Compound; Symmetry; Functional; Volume [Å³ per atom]
Ta2Ni3Rh3; Pmmm; DFT-PBEsol; 13.1
Mn2RhGe3; Cmmm, orthorhombic; DFT-r2SCAN; 16.0
wurtzite-derived orthorhombic ZnSnN2; Pna21, orthorhombic; HSE06+D3; 13.1
HfZr16Si7; I422, tetragonal; DFT-r2SCAN; 19.9